[r2SCAN+rVV10] Fm-3m MgO (100) on P6_3/mmc K3P (0001): work of separation = 0.254 J/m², shortest distance across = 2.87 Å
[r2SCAN+rVV10] Fm-3m Pt (100) on I4_1/a SrMoO4 (001) (remark: this method failed a lab check: work of separation): work of separation = 0.849 J/m²
[r2SCAN+rVV10] Fm-3m LuN (100) on Pmc2_1 AlGaN2 (100) [wurtzite (11-20)]: work of separation = 1.24 J/m², shortest distance across = 2.00 Å, interface dipole = -1.00 eV
[r2SCAN+rVV10] P4_2/mnm IrO2 (100) on Fm-3m Cu (110): work of separation = 2.41 J/m², shortest distance across = 1.92 Å, contact potential = 1.56 eV
[r2SCAN+rVV10] Fd-3m Gd2Ti2O7 (100) on Pnma Cd2GeAs4 (001): work of separation = 0.822 J/m², shortest distance across = 2.28 Å, interface dipole = -0.915 eV
[r2SCAN+rVV10] Fm-3m Au (110) on P-4m2 AlInAs2 (100) [zincblende (110)] (remark: this method failed a lab check: work of separation): work of separation = 1.46 J/m²
[r2SCAN+rVV10] Pt3Sn(111) on CaF2(111) (fluorite structure) (remark: this method failed a lab check: a work of adhesion's change between two substrates): work of separation = 0.430 J/m², work of adhesion (at most twice the metal's surface energy) = 0.433 J/m², contact angle = 138 degrees
[r2SCAN+rVV10] Ag (111)/orthorhombic perovskite-structured LaScO3 (100) interface (remark: this method failed a lab check: a work of adhesion's change between two substrates): work of separation = 0.870 J/m², work of adhesion (at most twice the metal's surface energy) = 0.874 J/m², contact angle = 107 degrees
[r2SCAN+rVV10] Fm-3m ThO2(111) on Fm-3m CaS(100): work of separation = 0.531 J/m², shortest distance across = 2.53 Å, interface dipole = -0.0931 eV
[r2SCAN+rVV10] P6_3/mmc TiSe (10-10) on R-3m KPrO2 (10-14) (remark: this method failed a lab check: work of separation): work of separation = 0.301 J/m²
[r2SCAN+rVV10] P6_3/mmc Tl (0001) on P6_3/mcm Ti5Si3 (10-10): work of separation = 2.24 J/m², shortest distance across = 2.79 Å, contact potential = 0.0624 eV
[r2SCAN+rVV10] Fm-3m YP (100) on P4_2/mnm TaO2 (110): work of separation = 1.27 J/m², shortest distance across = 2.25 Å, contact potential = 0.403 eV
[r2SCAN+rVV10] P2_1/c Ba3P14 (10-1) on Pmn2_1 Cu2CdSiS4 (110), coincidence cell 2: work of separation = 0.389 J/m², shortest distance across = 2.31 Å, interface dipole = -1.07 eV
[r2SCAN+rVV10] Im-3m Cr (110) on P6_3/mmc RhTe (10-10): work of separation = 2.66 J/m², shortest distance across = 2.58 Å, contact potential = 0.272 eV
[r2SCAN+rVV10] I4/mmm In (110) on F-43m NiMnSb (110), coincidence cell 4: work of separation = 1.46 J/m², shortest distance across = 2.48 Å, contact potential = -0.514 eV
[r2SCAN+rVV10] Im-3m Nb (110) on R-3m Sb (01-15), coincidence cell 4: work of separation = 2.53 J/m², shortest distance across = 2.73 Å, contact potential = 0.546 eV
[r2SCAN+rVV10] Fm-3m HfN (100) on I4/mcm Cr5B3 (101): work of separation = 3.59 J/m², shortest distance across = 1.60 Å, contact potential = -2.65 eV
[r2SCAN+rVV10] P2_1/m TiS3 (001) on Fm-3m HfO2 (110): work of separation = 0.659 J/m², shortest distance across = 2.87 Å, interface dipole = -0.606 eV
[r2SCAN+rVV10] I4_1/amd BaCu2O2 (100) on Fm-3m Ba2MgWO6 (111): work of separation = 1.47 J/m², shortest distance across = 1.83 Å, interface dipole = 1.15 eV
[r2SCAN+rVV10] Im-3m Na (110) on P4/mmm PdHg (101): work of separation = 1.30 J/m², shortest distance across = 2.83 Å, contact potential = -1.76 eV
[r2SCAN+rVV10] Pnma CaTiO3 (010) on Fm-3m BaO (100): work of separation = 2.76 J/m², shortest distance across = 1.99 Å, interface dipole = 2.95 eV
[r2SCAN+rVV10] P6_3/m Si3N4 (10-10) on R-3m NaLuS2 (10-14), coincidence cell 2: work of separation = 1.71 J/m², shortest distance across = 2.17 Å, interface dipole = 0.261 eV
[r2SCAN+rVV10] Pm-3m YbIn (111) on P6_322 BaAl2O4 (0001) (remark: this method failed a lab check: work of separation): work of separation = 2.34 J/m²
[r2SCAN+rVV10] P6_3/mmc Lu (0001) on P6_3/mmc Zr2N2S (0001) (remark: this method failed a lab check: work of separation): work of separation = 3.70 J/m²
[r2SCAN+rVV10] P21/m HfSe3(001) on Fd-3m Si(100), fit 2: work of separation = 1.01 J/m², shortest distance across = 2.37 Å, interface dipole = 0.430 eV
[r2SCAN+rVV10] P-3m1 Sb2Te (0001) on Pbcn BiVO4 (010) (remark: this method failed a lab check: work of separation): work of separation = 0.349 J/m²
[r2SCAN+rVV10] P-3m1 NiTe2 (0001) on P4mm BaTiO3 (100) (remark: this method failed a lab check: work of separation): work of separation = 0.454 J/m²
[r2SCAN+rVV10] Im-3m W (110) on P-3m1 PdTe2 (0001): work of separation = 2.45 J/m², shortest distance across = 2.67 Å, contact potential = 0.0864 eV
[r2SCAN+rVV10] Fm-3m Ag (111) on R-3m SrCN2 (11-20), coincidence cell 3 (remark: this method failed a lab check: work of separation): work of separation = 0.644 J/m²
[r2SCAN+rVV10] Fm-3m SrSe(100) on Fd-3m Ge(100): work of separation = 0.588 J/m², shortest distance across = 2.67 Å, interface dipole = -1.51 eV
[r2SCAN+rVV10] Fm-3m CaSe(100) on P4/nmm LaCuOSe(100): work of separation = 0.811 J/m², shortest distance across = 2.46 Å, interface dipole = 0.719 eV
[r2SCAN+rVV10] P63/mmc Zr3Al3C5(0001) on I4/mmm In(101): work of separation = 1.88 J/m², shortest distance across = 2.77 Å, contact potential = -1.14 eV